Simulation summary

Compound	System	Functional	Result
gaseous BeF⁺	singlet, cation of: beryllium monofluoride	ωB97X-D3(BJ)	charge on the Be atom from Hirshfeld population analysis (HPA) 1.19 e; charge on the F atom from Hirshfeld population analysis (HPA) -0.19 e
gaseous BeI2	name: beryllium diiodide	ωB97X-D3(BJ)	charge on the Be atom from Hirshfeld population analysis (HPA) 0.26 e; Hirshfeld (stockholder) charge of each I atom -0.13 e
gaseous BeS	name: beryllium monosulfide	ωB97X-D3(BJ)	charge on the Be atom from Hirshfeld population analysis (HPA) 0.46 e; charge on the S atom from Hirshfeld population analysis (HPA) -0.46 e
gaseous BeI⁺	singlet, cation of: beryllium monoiodide	ωB97X-D3(BJ)	charge on the Be atom from Hirshfeld population analysis (HPA) 0.82 e; charge on the I atom from Hirshfeld population analysis (HPA) 0.18 e
gaseous Be(OH)	name: hydroxoberyllium	ωB97X-D3(BJ)	charge on the Be atom from Hirshfeld population analysis (HPA) 0.23 e; sum of Hirshfeld atomic charges over the OH ligand -0.23 e; Hirshfeld spin population on the Be atom 0.97; integrated spin density on the OH ligand (Hirshfeld partitioning) 0.03
gaseous BeCl⁻	singlet, anion of: beryllium monochloride	ωB97X-D3(BJ)	charge on the Be atom from Hirshfeld population analysis (HPA) -0.58 e; charge on the Cl atom from Hirshfeld population analysis (HPA) -0.42 e
gaseous BeH2	name: beryllium dihydride	ωB97X-D3(BJ)	charge on the Be atom from Hirshfeld population analysis (HPA) 0.34 e; Hirshfeld (stockholder) charge of each H atom -0.17 e